According to binary-encounter-Bethe (BEB) theory on G0W0 levels//ωB97X-D3(BJ), gaseous WFCl2 (name: dichlorofluorotungsten) (remark: not checked against measurements) has a peak total electron-impact ionization cross section of 13.0 Å² and an electron energy at the peak of the ionization cross section of 74 eV.
At the binary-encounter-Bethe (BEB) theory on G0W0 levels//ωB97X-D3(BJ) level, gaseous ZrCl4 (name: zirconium tetrachloride) (remark: not checked against measurements) shows a peak total electron-impact ionization cross section of 17.3 Å² and an electron energy at the peak of the ionization cross section of 70 eV.
At the binary-encounter-Bethe (BEB) theory on Hartree-Fock orbitals with an ωB97M-V threshold level, gaseous Mg(CF3)Cl (name: chloro(trifluoromethyl)magnesium) (remark: this method missed its lab check) shows a peak total electron-impact ionization cross section of 9.49 Å².
According to binary-encounter-Bethe (BEB) theory on Hartree-Fock orbitals with an ωB97M-V threshold, gaseous SiF3(NEtMe) (name: (ethylmethylamino)trifluorosilane) (remark: this method missed its lab check) has a peak total electron-impact ionization cross section of 14.1 Å².
At the binary-encounter-Bethe (BEB) theory on G0W0 levels//ωB97X-D3(BJ) level, gaseous Mo(EtCp)(CO)(NO) (name: carbonyl(ethylcyclopentadienyl)(nitrosyl)molybdenum) (remark: not checked against measurements) shows a peak total electron-impact ionization cross section of 30.4 Å² and an electron energy at the peak of the ionization cross section of 76 eV.
According to binary-encounter-Bethe (BEB) theory on G0W0 levels//ωB97X-D3(BJ), gaseous B(SiH3)2 (name: bis(silyl)boron) (remark: this method missed its lab check) has a peak total electron-impact ionization cross section of 11.9 Å².
At the binary-encounter-Bethe (BEB) theory on Hartree-Fock orbitals with an ωB97M-V threshold level, gaseous Si(vinyl)Cl (name: chloro(vinyl)silicon) (remark: this method missed its lab check) shows a peak total electron-impact ionization cross section of 11.3 Å².
At the binary-encounter-Bethe (BEB) theory on G0W0 levels//ωB97X-D3(BJ) level, gaseous RhCp(CO)(CNMe) (name: carbonyl(cyclopentadienyl)(methyl isocyanide)rhodium) (remark: not checked against measurements) shows a peak total electron-impact ionization cross section of 29.9 Å² and an electron energy at the peak of the ionization cross section of 74 eV.
At the binary-encounter-Bethe (BEB) theory on G0W0 levels//ωB97X-D3(BJ) level, gaseous SiF2(OtBu) (name: (tert-butoxo)difluorosilicon) (remark: this method missed its lab check) shows a peak total electron-impact ionization cross section of 17.2 Å².
At the binary-encounter-Bethe (BEB) theory on G0W0 levels//ωB97X-D3(BJ) level, gaseous GaO(OH) (name: hydroxooxogallium) (remark: this method missed its lab check) shows a peak total electron-impact ionization cross section of 6.84 Å².
According to binary-encounter-Bethe (BEB) theory on G0W0 levels//ωB97X-D3(BJ), gaseous Cr(CO)5(PH3) (name: pentacarbonyl(phosphine)chromium) (remark: not checked against measurements) has a peak total electron-impact ionization cross section of 24.1 Å² and an electron energy at the peak of the ionization cross section of 88 eV.
At the binary-encounter-Bethe (BEB) theory on Hartree-Fock orbitals with an ωB97M-V threshold level, gaseous InMe2(OSiH3) (name: dimethyl(siloxo)indium) (remark: this method missed its lab check) shows a peak total electron-impact ionization cross section of 15.1 Å².
According to binary-encounter-Bethe (BEB) theory on Hartree-Fock orbitals with an ωB97M-V threshold, gaseous TePhCl (name: chloro(phenyl)tellurium) (remark: this method missed its lab check) has a peak total electron-impact ionization cross section of 20.4 Å².
According to binary-encounter-Bethe (BEB) theory on Hartree-Fock orbitals with an ωB97M-V threshold, gaseous CClBrI (name: bromochloroiodomethyl radical) (remark: this method missed its lab check) has a peak total electron-impact ionization cross section of 13.6 Å².
According to binary-encounter-Bethe (BEB) theory on Hartree-Fock orbitals with an ωB97M-V threshold, gaseous AlMeBr2 (name: dibromo(methyl)aluminium) (remark: this method missed its lab check) has a peak total electron-impact ionization cross section of 13.4 Å².
At the binary-encounter-Bethe (BEB) theory on G0W0 levels//ωB97X-D3(BJ) level, gaseous MoCl2Br (name: bromodichloromolybdenum) (remark: not checked against measurements) shows a peak total electron-impact ionization cross section of 16.1 Å² and an electron energy at the peak of the ionization cross section of 66 eV.
At the binary-encounter-Bethe (BEB) theory on G0W0 levels//ωB97X-D3(BJ) level, gaseous Ru(C6H6) (name: (benzene)ruthenium) (remark: not checked against measurements) shows a peak total electron-impact ionization cross section of 24.0 Å² and an electron energy at the peak of the ionization cross section of 68 eV.
At the binary-encounter-Bethe (BEB) theory on Hartree-Fock orbitals with an ωB97M-V threshold level, gaseous [InBr3]2 (name: indium tribromide dimer) (remark: this method missed its lab check) shows a peak total electron-impact ionization cross section of 28.7 Å².
At the binary-encounter-Bethe (BEB) theory on G0W0 levels//ωB97X-D3(BJ) level, gaseous ZrCp2Me (name: bis(cyclopentadienyl)(methyl)zirconium) (remark: not checked against measurements) shows a peak total electron-impact ionization cross section of 33.9 Å² and an electron energy at the peak of the ionization cross section of 68 eV.
At the binary-encounter-Bethe (BEB) theory on G0W0 levels//ωB97X-D3(BJ) level, gaseous LuOF (name: fluorooxolutetium) (remark: not checked against measurements) shows a peak total electron-impact ionization cross section of 8.28 Å² and an electron energy at the peak of the ionization cross section of 102 eV.
At the binary-encounter-Bethe (BEB) theory on Hartree-Fock orbitals with an ωB97M-V threshold level, gaseous SnCl2(OiPr) (name: dichloro(isopropoxo)tin) (remark: this method missed its lab check) shows a peak total electron-impact ionization cross section of 18.4 Å².
According to binary-encounter-Bethe (BEB) theory on G0W0 levels//ωB97X-D3(BJ), gaseous RhCp(C2Me2)(CO) (name: (2-butyne)(carbonyl)(cyclopentadienyl)rhodium) (remark: not checked against measurements) has a peak total electron-impact ionization cross section of 33.3 Å² and an electron energy at the peak of the ionization cross section of 74 eV.
According to binary-encounter-Bethe (BEB) theory on Hartree-Fock orbitals with an ωB97M-V threshold, gaseous As(CF3)2 (name: bis(trifluoromethyl)arsenic) (remark: this method missed its lab check) has a peak total electron-impact ionization cross section of 11.0 Å².
According to binary-encounter-Bethe (BEB) theory on G0W0 levels//ωB97X-D3(BJ), gaseous Ni(CO)2(N2) (name: dicarbonyl(dinitrogen)nickel) (remark: not checked against measurements) has a peak total electron-impact ionization cross section of 13.4 Å² and an electron energy at the peak of the ionization cross section of 103 eV.